First-principles data

Crystal  Case  Method  Si-F distance at the transition state (a bond that the reaction forms) [Å]  O-H distance at the transition state (a bond that the reaction forms) [Å]  N-H distance at the transition state (a bond that the reaction forms) [Å]  Scissile F–H bond length in the transition structure [angstrom]  Scissile O–H bond length in the transition structure [angstrom]  Scissile Si–N bond length in the transition structure [angstrom]
β-Si3N4(10-10) with 4.5 NH2 and 4.5 NH per nm²  etch step (*N)2SiF2 + HF(g) + H2O(g) → (*N)SiF3 + *NH + H2O(g) (HF breaking the Si-N back bond, with H2O as the proton's relay; once the site has reacted with 1 HF), 1.32 nm² cell  r2SCAN+rVV10  2.43  1.05  1.06  1.37  1.87  1.84